Crystal  Case  Theory  Remark  ΔE_seg of Si from the film centre (favourable if < 0) [eV per Si]
freestanding (001)-oriented antipolar Pbca Hf0.5Zr0.5O2 thin film with a thickness of 6 cation layers  indexed on a 10.0 × 5.2 × 5.1 Å cell, Hf and Zr in alternate planes, bare, doped with 1 Si for Hf per 53 Å² cell, dopants in the outermost cation layer  r2SCAN on r2SCAN+rVV10 geometries  the same calculation in r2SCAN+rVV10 missed its lab check  -2.523